Computed values

PBEsol predicts that Ga4As3N (P-43m, cubic) has a lattice constant a of 5.369 Å, a density of 5.554 g/cm³ and a mean distance to the nearest neighbour of 2.199 Å.
HSE06 predicts that K3Na3Au6As4 (Cm, monoclinic) has a computed band gap of 0.80 eV.
PBEsol predicts that thiogallate-type CdAl2Se4 (+0.8% biaxial strain in the (001) plane) has a lattice constant a of 5.789 Å, a lattice constant c of 10.63 Å, a density of 4.494 g/cm³, a mean distance to the nearest neighbour of 2.441 Å, a shortest distance from Se to its first shell of neighbours of 2.407 Å and a longest distance from Se to its first shell of neighbours of 2.646 Å. In experiments on unstrained CdAl2Se4 (defect chalcopyrite, I-4), a = 5.747, c = 10.68 Å (298 K) and the density is 4.54 g/cm³.
r2SCAN gives Ba3Ti2SnO9 (Cmm2, orthorhombic) (-1.2% uniaxial strain along [010]) a computed band gap of 2.85 eV.
PET-MAD-S 1.6 (machine-learned potential) predicts that CsSrF3 (Pm-3m) has a bulk modulus of 44 GPa.
vdW-DF-cx predicts that La2FeAlO6 (P4/mmm) (at 20 GPa) has a net moment of 0.16 μB/atom.
MACE-MPA-0 (machine-learned potential) gives CdCoTe2 (P-4m2, tetragonal) a volume of 30.4 Å³/atom.
MACE-MPA-0 (machine-learned potential) predicts that NbRu4MoC6 (P-6m2, hexagonal) (+4.5% uniaxial strain along [0001], other dimensions held) has an energy relative to the unstrained cell of 38.99 meV/atom and a uniaxial stress, positive in tension of 27.30 GPa.